DFT results

Task: estimate the RPBE//r²SCAN+rVV10 result for the reaction SnH4(g) + H* → SnH3* + H2(g) (exchange with a surface group; the molecule's Sn atom gives one of its own H atoms to the leaving group, and takes the surface's) at a surface Si atom on H-covered Si(111) (1.15 nm² cell) (remark: not checked against measurements).
Answer: E$_{act}$ (adsorbed reactants → TS) 1.91 eV, E(TS) − E(separated reactants) 2.00 eV, reverse activation energy relative to the adsorbed products 2.19 eV and overall ΔE‡ including the desorption step (greatest rise from any state to any that follows it) 2.00 eV